Formula, Case, Functional, Remark, Total cross section for ionization by electron impact at 200 eV [Å²], Total cross section for ionization by electron impact at 500 eV [Å²], Total cross section for ionization by electron impact at 1000 eV [Å²]
gaseous BH3(CO), name: carbonyltrihydridoboron, binary-encounter-Bethe (BEB) theory on G0W0 levels//ωB97X-D3(BJ), not checked against measurements, 4.75, 2.84, 1.74
gaseous H2O, name: water, binary-encounter-Bethe (BEB) theory on G0W0 levels//ωB97X-D3(BJ), not checked against measurements, 2.13, 1.33, 0.827
gaseous HfF4(OMe2), name: (dimethyl ether)tetrafluorohafnium, binary-encounter-Bethe (BEB) theory on G0W0 levels//ωB97X-D3(BJ), not checked against measurements, 13.7, 8.77, 5.51
gaseous C5F10O, name: perfluoro(3-methyl-2-butanone), binary-encounter-Bethe (BEB) theory on G0W0 levels//ωB97X-D3(BJ), not checked against measurements, 18.2, 12.2, 7.79
gaseous CdF2, name: cadmium difluoride, binary-encounter-Bethe (BEB) theory on G0W0 levels//ωB97X-D3(BJ), not checked against measurements, 6.33, 4.23, 2.71
gaseous VO2F, name: fluorodioxovanadium, binary-encounter-Bethe (BEB) theory on G0W0 levels//ωB97X-D3(BJ), not checked against measurements, 6.76, 4.40, 2.78
gaseous (SiCl3)2O, name: hexachlorodisiloxane, binary-encounter-Bethe (BEB) theory on G0W0 levels//ωB97X-D3(BJ), not checked against measurements, 19.2, 11.1, 6.65
gaseous CO, name: carbon monoxide, binary-encounter-Bethe (BEB) theory on G0W0 levels//ωB97X-D3(BJ), not checked against measurements, 2.39, 1.51, 0.940
gaseous BOBr, name: bromooxoboron, binary-encounter-Bethe (BEB) theory on G0W0 levels//ωB97X-D3(BJ), not checked against measurements, 5.21, 3.09, 1.88
gaseous TaF5(C2H4), name: (ethylene)pentafluorotantalum, binary-encounter-Bethe (BEB) theory on G0W0 levels//ωB97X-D3(BJ), not checked against measurements, 12.9, 8.32, 5.25